[r2SCAN + SOC] wurtzite ZnTe (space group P63mc), holes: Seebeck coefficient at 300 K (doping 1e+18 per cm³) = 399 μV/K, Seebeck coefficient at 300 K (doping 1e+19 per cm³) = 221 μV/K, Seebeck coefficient at 300 K (doping 1e+20 per cm³) = 103 μV/K, Seebeck coefficient at 300 K (doping 1e+21 per cm³) = 26 μV/K
[r2SCAN + SOC] AsBi₂S₂ (space group C2/m), hole carriers (remark: The undoped crystal's own electrons and holes change the coefficient by 10 μV/K or more up to 10¹⁹ per cm³ at 300 K, up to 10¹⁹ at 600 K and up to 10²⁰ at 900 K, and the second set's often at heavier doping and lower temperature too. Those values, of which some even have their sign reversed, hang on the gap, and on giving electrons and holes the same relaxation time. r2SCAN usually makes a gap too narrow. HSE06 gives these bands a gap of 0.12 eV): Seebeck coefficient at 300 K (doping 1e+18 per cm³) = 15 μV/K, Seebeck coefficient at 300 K (doping 1e+19 per cm³) = 146 μV/K, Seebeck coefficient at 300 K (doping 1e+20 per cm³) = 50 μV/K
[HSE06 + SOC] AuBiK₂ (space group Cmcm), hole carriers: Seebeck coefficient at 300 K (doping 1e+18 per cm³) = 614 μV/K, Seebeck coefficient at 300 K (doping 1e+19 per cm³) = 416 μV/K, Seebeck coefficient at 300 K (doping 1e+20 per cm³) = 219 μV/K, Seebeck coefficient at 300 K (doping 1e+21 per cm³) = 66 μV/K
[r2SCAN + SOC] GeLaO₅Sc (space group C2/c), electron carriers: Seebeck coefficient at 300 K (doping 1e+18 per cm³) = -418 μV/K, Seebeck coefficient at 300 K (doping 1e+19 per cm³) = -226 μV/K, Seebeck coefficient at 300 K (doping 1e+20 per cm³) = -77 μV/K, Seebeck coefficient at 300 K (doping 1e+21 per cm³) = -12 μV/K
[HSE06 + SOC] In2SeS2 (space group I41md), holes: Seebeck coefficient at 300 K (doping 1e+18 per cm³) = 566 μV/K, Seebeck coefficient at 300 K (doping 1e+19 per cm³) = 372 μV/K, Seebeck coefficient at 300 K (doping 1e+20 per cm³) = 209 μV/K, Seebeck coefficient at 300 K (doping 1e+21 per cm³) = 109 μV/K
[r2SCAN + SOC] high-temperature germanium disulfide, hole carriers: Seebeck coefficient at 300 K (doping 1e+18 per cm³) = 658 μV/K, Seebeck coefficient at 300 K (doping 1e+19 per cm³) = 460 μV/K, Seebeck coefficient at 300 K (doping 1e+20 per cm³) = 263 μV/K, Seebeck coefficient at 300 K (doping 1e+21 per cm³) = 78 μV/K
[HSE06 + SOC] B₂CaGeO₆ (space group R3̄), electron carriers: Seebeck coefficient at 300 K (doping 1e+18 per cm³) = -546 μV/K, Seebeck coefficient at 300 K (doping 1e+19 per cm³) = -350 μV/K, Seebeck coefficient at 300 K (doping 1e+20 per cm³) = -172 μV/K, Seebeck coefficient at 300 K (doping 1e+21 per cm³) = -47 μV/K
[r2SCAN + SOC] As₄BeSn₂Zn (space group I4̄2m), hole carriers (remark: The undoped crystal's own electrons and holes change the coefficient by 10 μV/K or more up to 10¹⁸ per cm³ at 600 K and up to 10¹⁹ at 900 K, and the second set's often at heavier doping and lower temperature too. Those values, of which some even have their sign reversed, hang on the gap, and on giving electrons and holes the same relaxation time. r2SCAN usually makes a gap too narrow. HSE06 gives these bands a gap of 0.73 eV): Seebeck coefficient at 300 K (doping 1e+18 per cm³) = 322 μV/K, Seebeck coefficient at 300 K (doping 1e+19 per cm³) = 182 μV/K, Seebeck coefficient at 300 K (doping 1e+20 per cm³) = 92 μV/K, Seebeck coefficient at 300 K (doping 1e+21 per cm³) = 39 μV/K
[HSE06 + SOC] InSiSe3 (space group P-31m), electrons: Seebeck coefficient at 300 K (doping 1e+18 per cm³) = -255 μV/K, Seebeck coefficient at 300 K (doping 1e+19 per cm³) = -95 μV/K, Seebeck coefficient at 300 K (doping 1e+20 per cm³) = -49 μV/K
[HSE06 + SOC] N₃VZn₂ (space group Cmc2₁), hole carriers: Seebeck coefficient at 300 K (doping 1e+18 per cm³) = 580 μV/K, Seebeck coefficient at 300 K (doping 1e+19 per cm³) = 383 μV/K, Seebeck coefficient at 300 K (doping 1e+20 per cm³) = 195 μV/K, Seebeck coefficient at 300 K (doping 1e+21 per cm³) = 64 μV/K
[HSE06 + SOC] Ag2AlBS4 (space group I-4), holes: Seebeck coefficient at 300 K (doping 1e+18 per cm³) = 611 μV/K, Seebeck coefficient at 300 K (doping 1e+19 per cm³) = 414 μV/K, Seebeck coefficient at 300 K (doping 1e+20 per cm³) = 228 μV/K, Seebeck coefficient at 300 K (doping 1e+21 per cm³) = 100 μV/K
[HSE06 + SOC] barium hexafluorosilicate (BaSiF₆) (space group R3̄m), hole carriers: Seebeck coefficient at 300 K (doping 1e+18 per cm³) = 658 μV/K, Seebeck coefficient at 300 K (doping 1e+19 per cm³) = 460 μV/K, Seebeck coefficient at 300 K (doping 1e+20 per cm³) = 265 μV/K, Seebeck coefficient at 300 K (doping 1e+21 per cm³) = 99 μV/K
[r2SCAN + SOC] Mg2CdO3 (space group Cc), electrons: Seebeck coefficient at 300 K (doping 1e+18 per cm³) = -347 μV/K, Seebeck coefficient at 300 K (doping 1e+19 per cm³) = -163 μV/K, Seebeck coefficient at 300 K (doping 1e+20 per cm³) = -46 μV/K
[r2SCAN + SOC] cadmium hexacyanoosmate(II) (Cd₂Os(CN)₆) (space group P3̄1m), hole carriers: Seebeck coefficient at 300 K (doping 1e+18 per cm³) = 527 μV/K, Seebeck coefficient at 300 K (doping 1e+19 per cm³) = 331 μV/K, Seebeck coefficient at 300 K (doping 1e+20 per cm³) = 158 μV/K, Seebeck coefficient at 300 K (doping 1e+21 per cm³) = 67 μV/K
[r2SCAN + SOC] ClRhTe (space group C2/m), electron carriers (remark: The undoped crystal's own electrons and holes change the coefficient by 10 μV/K or more up to 10¹⁹ per cm³ at 900 K, and the second set's often at heavier doping and lower temperature too. Those values hang on the gap, and on giving electrons and holes the same relaxation time. r2SCAN usually makes a gap too narrow. HSE06 gives these bands a gap of 1.63 eV): Seebeck coefficient at 300 K (doping 1e+18 per cm³) = -586 μV/K, Seebeck coefficient at 300 K (doping 1e+19 per cm³) = -389 μV/K, Seebeck coefficient at 300 K (doping 1e+20 per cm³) = -205 μV/K, Seebeck coefficient at 300 K (doping 1e+21 per cm³) = -83 μV/K
[HSE06 + SOC] Ag4HgGe2S7 (space group Cc), electrons: Seebeck coefficient at 300 K (doping 1e+18 per cm³) = -285 μV/K, Seebeck coefficient at 300 K (doping 1e+19 per cm³) = -116 μV/K, Seebeck coefficient at 300 K (doping 1e+20 per cm³) = -31 μV/K